DFT results

magnesium metagermanate(100) surface [C2/m], d$_{slab}$ = 12.4 Å by DFT (r2SCAN) → EA 4.72 eV
low quartz (silica), (0001) surface, d$_{slab}$ = 9.2 Å by DFT-PBE → mean nearest-neighbour (NN) spacing 1.608 Å, film thickness (nucleus to nucleus) 8.461 Å, min. internuclear distance 1.533 Å
chromium monotelluride, slab model of the (10$\bar{1}$0) surface, approximately 10 Å thick by DFT-PBEsol → DOS within ~0.2 eV of E$_{F}$ 0.589 states/eV per atom, DOS spin polarization near E$_{F}$ 34.66 %, largest single-site spin moment (m$_{max}$) 3.527 Bohr magnetons
FeCu [P4/mmm] by SevenNet-l3i5 (machine-learned potential) → atomic volume 11.9 Å3/atom